Calculated properties

[B2GP-PLYP-D3(BJ)//ωB97X-D3(BJ)] the gas-phase dissociative electron attachment e⁻ + FeOCl → FeCl + O⁻ (remark: not checked against measurements; a ground state's spin is unsure): reaction threshold energy from thermochemistry at 0 K = 3.25 eV